DFT-PBEsol gives WIn6O12 [R-3] (under uniaxial strain of +3.6% in the [0001] direction, other dimensions fixed) a strain-induced change in total energy of 11.70 meV/atom and a uniaxial stress σ (positive in tension) of 8.399 GPa.
PET-OMat-S (machine-learned potential) gives Tl2AsBi [I-42d] (+2.4% biaxial strain in (110), no Poisson relaxation) a strain-induced change in total energy of 9.452 meV/atom and a mean in-plane stress σ∥ (positive = tensile) of 1.625 GPa.
PET-OMat-S+D3(BJ) (machine-learned potential) predicts that α-SeO2 (under uniaxial strain of -3.6% in the [100] direction, other dimensions fixed) has a strain-induced change in total energy of 1.926 meV/atom and a uniaxial stress σ (positive in tension) of -1.219 GPa.
LAK gives SnCo7 [Fm-3m] (under uniaxial strain of +2.4% in the [110] direction, other dimensions fixed) (remark: doubtful) a strain-induced change in total energy of 4.520 meV/atom and a uniaxial stress σ (positive in tension) of 4.888 GPa.
HSE03 gives Sc2Bi2TeSe [P4mm] (+2% biaxial strain in the (100) plane) a strain-induced change in total energy of 5.333 meV/atom and a mean in-plane stress σ∥ (positive = tensile) of 1.429 GPa.
DFT-PBEsol predicts that CoBaNaH6 [F-43m] (shear strain of +1.12% between the [110] and [001] directions) has a strain-induced change in total energy of 0.062 meV/atom and a shear stress of 0.155 GPa.
DFT-HSE06 gives Ti3Te4 [R-3] (biaxially strained by -1% in the (0001) plane) a strain-induced change in total energy of 0.593 meV/atom and a mean in-plane stress σ∥ (positive = tensile) of -0.287 GPa.
PET-MAD-S 1.6 (machine-learned potential) gives In3Rh2Ru [I4/mmm] (biaxially strained by +0.75% in the (001) plane) a strain-induced change in total energy of 1.418 meV/atom and a mean in-plane stress σ∥ (positive = tensile) of 1.844 GPa.
PET-OMAD-S (machine-learned potential) predicts that CuAu-type InCuS2 (+1.6% biaxial strain in (001), no Poisson relaxation) has a strain-induced change in total energy of 5.045 meV/atom and a mean in-plane stress σ∥ (positive = tensile) of 2.344 GPa.
PET-MAD-S 1.6 (machine-learned potential) predicts that Cd3Au2Sc2 [R-3m] (biaxially strained by -2.4% in the (0001) plane) has a strain-induced change in total energy of 12.96 meV/atom and a mean in-plane stress σ∥ (positive = tensile) of -4.282 GPa.
PET-OMat-S (machine-learned potential) predicts that Ni4Ti4GeSi3 [Pm] (under uniaxial strain of +1% in the [100] direction, other dimensions fixed) has a strain-induced change in total energy of 1.001 meV/atom and a uniaxial stress σ (positive in tension) of 2.386 GPa.
PET-OMat-S (machine-learned potential) gives AlLa2Si [Amm2] (biaxially strained by -3% in the (010) plane) a strain-induced change in total energy of 14.77 meV/atom and a mean in-plane stress σ∥ (positive = tensile) of -2.993 GPa.
MACE-MPA-0 (machine-learned potential) predicts that α-Si3N4 [P31c] (shear strain of +1.8% between the [0001] and [11-20] directions) has a strain-induced change in total energy of 1.341 meV/atom and a shear stress of 2.246 GPa.
rev-vdW-DF2 predicts that Ga2Mg2S5 [P-3m1] (biaxially strained by -2% in the (0001) plane) has a strain-induced change in total energy of 7.689 meV/atom and a mean in-plane stress σ∥ (positive = tensile) of -3.023 GPa.
mBEEF predicts that IrSiP [Pmn21] (+1.5% biaxial strain in (010), no Poisson relaxation) has a strain-induced change in total energy of 9.460 meV/atom and a mean in-plane stress σ∥ (positive = tensile) of 6.704 GPa.
PET-OMat-S+D3(BJ) (machine-learned potential) predicts that wurtzite ZnO [P63mc] (biaxially strained by -2.4% in the (10-10) plane) has a strain-induced change in total energy of 7.816 meV/atom and a mean in-plane stress σ∥ (positive = tensile) of -4.156 GPa.
MACE-MPA-0 (machine-learned potential) predicts that Ni3La2 [Cmce] (under uniaxial strain of -1% in the [001] direction) has a strain-induced change in total energy of 0.219 meV/atom and a uniaxial stress σ (positive in tension) of -0.350 GPa.
DFT (LDA) predicts that CdCuAgSiTe4 [I-4] (biaxially strained by +1.6% in the (001) plane) has a strain-induced change in total energy of 2.455 meV/atom and a mean in-plane stress σ∥ (positive = tensile) of 0.878 GPa.
DFT (LDA) gives Pb2SeS [P4/mmm] (biaxially strained by +1.5% in the (001) plane) a strain-induced change in total energy of 5.751 meV/atom and a mean in-plane stress σ∥ (positive = tensile) of 2.276 GPa.
DFT-r2SCAN predicts that AlCu2Sr2 [R-3m] (biaxially strained by -2.4% in the (0001) plane) (remark: doubtful) has a strain-induced change in total energy of 13.13 meV/atom.
PET-OMAD-S (machine-learned potential) gives KNbS3 [Amm2] (-3.6% uniaxial strain along [001]) a strain-induced change in total energy of 3.677 meV/atom and a uniaxial stress σ (positive in tension) of -1.393 GPa.
EAM (force field) gives Co5Zr [F-43m] (under uniaxial strain of -1.2% in the [111] direction) a strain-induced change in total energy of 1.179 meV/atom and a uniaxial stress σ (positive in tension) of -2.506 GPa.
DFT-PBEsol gives In2O3 [Pbcn] (shear strain of +2.4% between the [001] and [010] directions) a strain-induced change in total energy of 1.323 meV/atom and a shear stress of 1.416 GPa.
PET-OMat-S+D3(BJ) (machine-learned potential) gives Hg2Cd4SeSTe4 [C222] (biaxially strained by -0.5% in the (001) plane) a strain-induced change in total energy of 0.184 meV/atom and a mean in-plane stress σ∥ (positive = tensile) of -0.184 GPa.
Buckingham (force field) gives anatase TiO2 [I41/amd] (-3% biaxial strain in (001), no Poisson relaxation) a strain-induced change in total energy of 38.23 meV/atom and a mean in-plane stress σ∥ (positive = tensile) of -19.74 GPa.
rev-vdW-DF2 gives TiBr2Cl [Amm2] (+1% biaxial strain in (100), no Poisson relaxation) a strain-induced change in total energy of 0.240 meV/atom and a mean in-plane stress σ∥ (positive = tensile) of 0.248 GPa.
rev-vdW-DF2 gives W4Se5S3 [Cm] (under uniaxial strain of +0.75% in the [010] direction) a strain-induced change in total energy of 0.626 meV/atom and a uniaxial stress σ (positive in tension) of 1.442 GPa.
rev-vdW-DF2 gives Sn3S3Se2Te [P3m1] (biaxially strained by +0.8% in the (0001) plane) a strain-induced change in total energy of 1.015 meV/atom and a mean in-plane stress σ∥ (positive = tensile) of 0.855 GPa.
DFT-PBEsol gives SnSi7C2Ge6 [R3m] (biaxially strained by -1.6% in the (0001) plane) a strain-induced change in total energy of 6.286 meV/atom and a mean in-plane stress σ∥ (positive = tensile) of -3.360 GPa.
CHGNet 0.3.0 (machine-learned potential) predicts that Al2InScCu4S4Se4 [C2] (+2% biaxial strain in (100), no Poisson relaxation) has a strain-induced change in total energy of 6.425 meV/atom and a mean in-plane stress σ∥ (positive = tensile) of 2.303 GPa.
PET-OMat-S (machine-learned potential) gives Sn2CuAuPd4 [Pmmm] (biaxially strained by -4.5% in the (001) plane) a strain-induced change in total energy of 37.79 meV/atom and a mean in-plane stress σ∥ (positive = tensile) of -8.717 GPa.
SevenNet-0+D3(BJ) (machine-learned potential) gives HfSn4S4Se6 [P3m1] (+1% biaxial strain in the (0001) plane) a strain-induced change in total energy of 1.698 meV/atom and a mean in-plane stress σ∥ (positive = tensile) of 1.123 GPa.